Calculated properties

triclinic Ba₃Cr₇La₇O₃₀Ti₃ [P1, no. 1] by r2SCAN+U -> 3d-projected electron count per Cr site in the occupied bands 4.1, occupied Cr 3d band center relative to the valence band maximum -2.28 eV, 3d-projected electron count per Ti site in the occupied bands 1.9, occupied Ti 3d band center relative to the valence band maximum -4.11 eV, 2p-projected electron count per O site in the occupied bands 5.0, occupied O 2p band center relative to the valence band maximum -3.07 eV
Hf3ZnN [Cmcm] by r2SCAN -> 5d-projected electron count per Hf site in the occupied bands 3.0, band center ε_5d − E_F of occupied Hf states -2.25 eV, 3d-projected electron count per Zn site in the occupied bands 9.9, band center ε_3d − E_F of occupied Zn states -7.32 eV, 2p-projected electron count per N site in the occupied bands 4.1, band center ε_2p − E_F of occupied N states -5.37 eV
orthorhombic FLaS [Pnma, no. 62] by r2SCAN -> 2p-projected electron count per F site in the occupied bands 5.5, occupied F 2p band center relative to the valence band maximum -4.65 eV
tetragonal Ta₁₄V [P4₂/mnm, no. 136] by r2SCAN -> 5d-projected electron count per Ta site in the occupied bands 4.0, band center ε_5d − E_F of occupied Ta states -1.80 eV, 3d-projected electron count per V site in the occupied bands 3.9, band center ε_3d − E_F of occupied V states -1.29 eV